Calculated properties

[DFT-HSE06] EuHg (No. 221): longitudinal sound velocity vl (polycrystalline) = 2.400 km s⁻¹, aggregate shear-wave velocity VS = 1.382 km s⁻¹, Debye temperature derived from elastic moduli = 145.7 K
[MACE-MPA-0 (machine-learned potential)] BaPbTaNbO6 (F-43m): longitudinal sound velocity vl (polycrystalline) = 5.385 km s⁻¹, aggregate shear-wave velocity VS = 2.640 km s⁻¹, Debye temperature derived from elastic moduli = 365.4 K
[PET-MAD-S 1.6 (machine-learned potential)] Sc₂Pt₆B (No. 225) (remark: doubtful: the cell is unstable against strain in DFT): longitudinal sound velocity vl (polycrystalline) = 3.848 km s⁻¹, aggregate shear-wave velocity VS = 1.522 km s⁻¹, Debye temperature derived from elastic moduli = 207.1 K
[DFT-r2SCAN] Fe₂NiPt (No. 123): longitudinal sound velocity vl (polycrystalline) = 5.069 km s⁻¹, aggregate shear-wave velocity VS = 2.616 km s⁻¹, Debye temperature derived from elastic moduli = 373.8 K
[PET-MAD-S 1.6 (machine-learned potential)] Sr2CoVO6 (Fm-3m): longitudinal sound velocity vl (polycrystalline) = 7.603 km s⁻¹, aggregate shear-wave velocity VS = 4.423 km s⁻¹, Debye temperature derived from elastic moduli = 659.8 K
[DFT-PBEsol] strontium boride (SrB₆) (No. 221), lattice fixed to that of CaB₆: longitudinal sound velocity vl (polycrystalline) = 9.592 km s⁻¹, aggregate shear-wave velocity VS = 5.757 km s⁻¹, Debye temperature derived from elastic moduli = 878.4 K [measured: unstrained SrB6 (Pm-3m): Debye temperature 889 K]
[DFT-PBEsol] FeCo10Ni (Pmm2): longitudinal sound velocity vl (polycrystalline) = 6.412 km s⁻¹, aggregate shear-wave velocity VS = 3.433 km s⁻¹, Debye temperature derived from elastic moduli = 522.1 K
[DFT-PBEsol] Ca3Cu7MgZn (R-3m), R-3m order with 100% unlike pairs: longitudinal sound velocity vl (polycrystalline) = 4.482 km s⁻¹, aggregate shear-wave velocity VS = 2.192 km s⁻¹, Debye temperature derived from elastic moduli = 288.1 K
[DFT-PBEsol] FeCo₂S₄ (No. 12): longitudinal sound velocity vl (polycrystalline) = 6.308 km s⁻¹, aggregate shear-wave velocity VS = 3.664 km s⁻¹, Debye temperature derived from elastic moduli = 515.1 K
[MACE-MPA-0 (machine-learned potential)] TiPt₄Cu (No. 216): longitudinal sound velocity vl (polycrystalline) = 4.480 km s⁻¹, aggregate shear-wave velocity VS = 2.207 km s⁻¹, Debye temperature derived from elastic moduli = 290.3 K
[PET-OMat-S (machine-learned potential)] Cd₃SbBr₃ (No. 221): longitudinal sound velocity vl (polycrystalline) = 3.195 km s⁻¹, aggregate shear-wave velocity VS = 1.717 km s⁻¹, Debye temperature derived from elastic moduli = 184.0 K
[MACE-MPA-0 (machine-learned potential)] Li3AsSe4 (P-43m): longitudinal sound velocity vl (polycrystalline) = 3.063 km s⁻¹, aggregate shear-wave velocity VS = 1.679 km s⁻¹, Debye temperature derived from elastic moduli = 189.7 K
[MACE-MPA-0 (machine-learned potential)] Mn₆PtAl (No. 200): longitudinal sound velocity vl (polycrystalline) = 4.756 km s⁻¹, aggregate shear-wave velocity VS = 2.764 km s⁻¹, Debye temperature derived from elastic moduli = 392.1 K
[PET-OMat-S (machine-learned potential)] Ta3Os (Pm-3n): longitudinal sound velocity vl (polycrystalline) = 4.581 km s⁻¹, aggregate shear-wave velocity VS = 2.315 km s⁻¹, Debye temperature derived from elastic moduli = 298.7 K
[DFT-PBEsol] CdCoO2 (P4/mmm): longitudinal sound velocity vl (polycrystalline) = 5.411 km s⁻¹, aggregate shear-wave velocity VS = 2.265 km s⁻¹, Debye temperature derived from elastic moduli = 339.5 K
[vdW-DF-cx] SrCu (Pm-3m): longitudinal sound velocity vl (polycrystalline) = 3.530 km s⁻¹, aggregate shear-wave velocity VS = 1.874 km s⁻¹, Debye temperature derived from elastic moduli = 213.7 K
[DFT-r2SCAN] Pt3Co2 (Cmmm): longitudinal sound velocity vl (polycrystalline) = 4.612 km s⁻¹, aggregate shear-wave velocity VS = 2.318 km s⁻¹, Debye temperature derived from elastic moduli = 323.0 K
[PET-OMat-S (machine-learned potential)] Nd₃GeN (No. 221): longitudinal sound velocity vl (polycrystalline) = 4.414 km s⁻¹, aggregate shear-wave velocity VS = 2.512 km s⁻¹, Debye temperature derived from elastic moduli = 288.1 K
[DFT-PBEsol] WPt₇ (No. 225): longitudinal sound velocity vl (polycrystalline) = 4.426 km s⁻¹, aggregate shear-wave velocity VS = 2.030 km s⁻¹, Debye temperature derived from elastic moduli = 275.9 K
[DFT-PBEsol] CoMn (No. 123), lattice fixed to that of IrMn: longitudinal sound velocity vl (polycrystalline) = 4.089 km s⁻¹, aggregate shear-wave velocity VS = 2.860 km s⁻¹, Debye temperature derived from elastic moduli = 397.0 K
[DFT-PBEsol] MnFePtPd (Imm2): longitudinal sound velocity vl (polycrystalline) = 4.632 km s⁻¹, aggregate shear-wave velocity VS = 2.368 km s⁻¹, Debye temperature derived from elastic moduli = 331.4 K
[PET-OMAD-S (machine-learned potential)] B2 PdAl: longitudinal sound velocity vl (polycrystalline) = 5.344 km s⁻¹, aggregate shear-wave velocity VS = 2.605 km s⁻¹, Debye temperature derived from elastic moduli = 360.8 K
[SevenNet-l3i5 (machine-learned potential)] B2 RhMn: longitudinal sound velocity vl (polycrystalline) = 5.510 km s⁻¹, aggregate shear-wave velocity VS = 2.752 km s⁻¹, Debye temperature derived from elastic moduli = 380.9 K
[DFT-PBEsol] La4Bi3Te (P2/c): longitudinal sound velocity vl (polycrystalline) = 3.458 km s⁻¹, aggregate shear-wave velocity VS = 1.927 km s⁻¹, Debye temperature derived from elastic moduli = 196.0 K